Within PET-MAD-S 1.6 (machine-learned potential), cubic Al2Pd [Fm-3m] (+1.2% biaxial strain in the (001) plane) is found to have a lowest zone-center optical phonon frequency (negative if imaginary) of 223.8 cm⁻¹.
Within PBEsol, cubic Mg6GeO8 [Fm-3m] is found to have a lowest zone-center optical phonon frequency (negative if imaginary) of 206.6 cm⁻¹, an ε_∞ (isotropic average) of 3.162, an isotropic average of the lattice thermal conductivity tensor at 300 K of 14.34 W/mK, an average lattice thermal conductivity of the isotopically pure crystal at 300 K of 14.75 W/mK, a long-wavelength index of refraction (isotropic average) of 1.778 and a Δn (n_e − n_o) of 0.000.
Within r2SCAN, rhombohedral Bi2Al5As2Sb [R3m] is found to have a lowest zone-center optical phonon frequency (negative if imaginary) of 30.87 cm⁻¹.
Ca2SrWO6 [C2/m] was studied in Hartree-Fock, where its lowest zone-center optical phonon frequency (negative if imaginary) equals 71.68 cm⁻¹.
Within HSE06, monoclinic SnSi3 [Cm] (+3% biaxial strain in the (001) plane) is found to have a lowest zone-center optical phonon frequency (negative if imaginary) of 68.11 cm⁻¹.
monoclinic VTiHf2N2 [Pm] was studied in PBEsol, where its lowest zone-center optical phonon frequency (negative if imaginary) equals 91.71 cm⁻¹, its dimensionless electron–phonon coupling λ_el-ph equals 0.299 and its electronic mean free path at T = 300 K equals 4.932 nm.
Within HSE06, trigonal Ga2CaSi2 [P-3m1] is found to have a lowest zone-center optical phonon frequency (negative if imaginary) of 43.88 cm⁻¹.
Within PET-OMat-S (machine-learned potential), tetragonal KHI2 [I4/mcm] (+3% biaxial strain in the (001) plane) is found to have a lowest zone-center optical phonon frequency (negative if imaginary) of 28.11 cm⁻¹.
Within AM05, Cs3TeO4H [P-43m] is found to have a lowest zone-center optical phonon frequency (negative if imaginary) of 36.91 cm⁻¹ and a Δn (n_e − n_o) of 0.000.
orthorhombic AlGa2PSb2 [Imm2] was studied in PET-OMAD-S (machine-learned potential), where its lowest zone-center optical phonon frequency (negative if imaginary) equals 51.47 cm⁻¹, its isotropic average of the lattice thermal conductivity tensor at 300 K equals 15.17 W/mK and its average lattice thermal conductivity of the isotopically pure crystal at 300 K equals 15.41 W/mK.
Within PET-OMat-S (machine-learned potential), tetragonal lithium boronitride [P42/mnm] is found to have a lowest zone-center optical phonon frequency (negative if imaginary) of 111.0 cm⁻¹.
Within PBEsol, tetragonal K4IClBr2 [I-4] is found to have a lowest zone-center optical phonon frequency (negative if imaginary) of 32.07 cm⁻¹, an ε_∞ (isotropic average) of 2.121, a long-wavelength index of refraction (isotropic average) of 1.456 and a Δn (n_e − n_o) of -0.003.